At the transition-state theory on optB88-vdW//r2SCAN+rVV10 (no better than guessing on published processes) level, the initial uptake of MoF6 with no inhibitor on bare CoSi2(111), ending in a Si-Co-Si trilayer versus amorphous Si3N4 with 4.3 NH2 and 4.3 NH per nm² (precursor partial pressure 10 Pa) (remark: r2SCAN+rVV10 missed its lab check on sticking probabilities; first steps on ideal surfaces, not a film's selectivity; one patch of a glass that a learned potential made; the limits are for a further step that takes 1 s or no time; the slab has a lower form; this approach missed its lab check on selectivity; uptake on CoSi2(111) may be too high) shows a lower limit of log10 of the uptake rate on CoSi2(111) over that on Si3N4 at 550 °C of -0.9 and an upper estimate of the log10 relative uptake rate, CoSi2 (111) versus Si3N4, at 550 °C of 2.4.